Computed values

HSE12s run on GeSiCSn in Pmm2, (010) surface, slab thickness = 16.9 Å (remark: doubtful) finished: E_vac − EF = 4.52 eV
DFT-LDA run on AuPdMg3 in Cmcm, (110) surface, slab thickness = 9.0 Å finished: E_vac − EF = 4.05 eV
HISS run on Ta5W4Zn in P4/mmm, (101) surface, 12.7 Å film finished: E_vac − EF = 3.94 eV
GGA-PBEsol run on ZnIr5Nb4 in P4/mmm, (101) surface, slab thickness = 8.5 Å finished: E_vac − EF = 4.29 eV
r²SCAN run on MgCa2Sr2 in I4/mmm, (100) surface, slab thickness = 8.3 Å finished: E_vac − EF = 2.69 eV
rev-vdW-DF2 run on AgPdSc2 in Fm-3m, (110) surface, slab thickness = 9.4 Å finished: E_vac − EF = 3.73 eV
HSE run on orthorhombic gersdorffite (NiAsS), (100) surface, slab thickness = 11.2 Å finished: E_vac − EF = 5.29 eV
HSE12s run on Nb5Ta2 in R-3m, (0001) surface, slab thickness = 13.3 Å finished: E_vac − EF = 3.86 eV
r²SCAN run on Ir8W in I4/mmm, (001) surface, slab thickness = 3.8 Å finished: E_vac − EF = 5.57 eV
GGA-PBEsol run on YAsO in Imm2, (100) surface, slab thickness = 7.8 Å finished: E_vac − EF = 3.18 eV
r²SCAN run on TiHf2Se6, vanadium incorporated on the Ti sublattice in a sheet, 1/4 substitution finished: E_vac − EF = 5.73 eV
GGA-PBEsol run on Al3Rh2Ti, slab model of the (110) surface, film thickness ~8 Å, plane indexed on the ordered lattice, Cu replacing the outermost Al atoms finished: E_vac − EF = 4.51 eV